Calculated properties

* bare (0001) face of ruthenium, tricarbonyl(trimethylenemethane)ruthenium adsorbed on a full inhibitor layer of 1-octanethiol (bound by OctSH → C8H17S* + ½ H2; 5.7 per nm²), 1.57 nm² cell, gas at 10 Pa: transition-state theory on optB88-vdW//r2SCAN+rVV10 (remark: not checked against measurements; with estimated vibrations) log10(equilibrium coverage) of the molecularly adsorbed species at 250 °C, as a fraction of sites and with reactions neglected -10.4
* clean TiN(100) surface, Mo(CO)6 adsorbed on a full inhibitor layer of acetylacetone (enol) (bound by Hacac → C5H7O2* + ½ H2; 3.4 per nm²), less one molecule per cell,, 1.78 nm² cell, gas at 10 Pa: transition-state theory on r2SCAN+rVV10 (remark: not checked against measurements; with estimated vibrations) log10(equilibrium coverage) of the molecularly adsorbed species at 250 °C, as a fraction of sites and with reactions neglected -9.3
* amorphous HfO$_2$ surface with an OH density of 6.7 nm⁻², tetrakis(dimethylamido)hafnium adsorbed on a full inhibitor layer of pinacolborane (bound by HBpin + H* → BC6H12O2* + H2; 3.3 per nm²), less one molecule per cell,, 1.19 nm² cell, gas at 10 Pa: transition-state theory on r2SCAN+rVV10 (remark: not checked against measurements; one patch of a glass that a learned potential made; with estimated vibrations) log10(equilibrium coverage) of the molecularly adsorbed species at 250 °C, as a fraction of sites and with reactions neglected -7.2
* bare Cu(100), bis(ethylcyclopentadienyl)ruthenium adsorbed on a full inhibitor layer of aniline (bound by aniline → C6H6N* + ½ H2; 3.9 per nm²), less one molecule per cell,, 1.01 nm² cell, gas at 10 Pa: transition-state theory on rev-vdW-DF2//r2SCAN+rVV10 (remark: not checked against measurements; crowded by its periodic images; with estimated vibrations) log10(equilibrium coverage) of the molecularly adsorbed species at 250 °C, as a fraction of sites and with reactions neglected -7.6
* bare W(110), tris(dimethylamino)silane adsorbed on a full inhibitor layer of aniline (bound by aniline → C6H6N* + ½ H2; 2.7 per nm²), less one molecule per cell,, 1.48 nm² cell, gas at 10 Pa: transition-state theory on r2SCAN+rVV10 (remark: not checked against measurements; with estimated vibrations) log10(equilibrium coverage) of the molecularly adsorbed species at 250 °C, as a fraction of sites and with reactions neglected -4.5
* a-SiO$_2$ surface terminated by 4.1 Si-CH$_3$ nm⁻², bis(cyclopentadienyl)ruthenium adsorbed, 1.45 nm² cell, gas at 10 Pa: transition-state theory on ωB97M-V//r2SCAN+rVV10 (remark: not checked against measurements; one patch of a glass that a learned potential made; the slab may have a lower form) log10(equilibrium coverage) of the molecularly adsorbed species at 250 °C, as a fraction of sites and with reactions neglected -7.2